First-principles data

| formula | space group | method | electron density of states mass [m_e] | effective density of conduction states at 300 K [per cm³] | distance to the next conduction band [eV] | hole mass [m_e] | hole density of states mass [m_e] | effective density of valence states at 300 K [per cm³] |
|---|---|---|---|---|---|---|---|---|
| caesium perbromate (CsBrO4) | I41/amd | r²SCAN | 0.70 | 1.5e+19 | 0.45 | 6.6 | 9.8 | 7.7e+20 |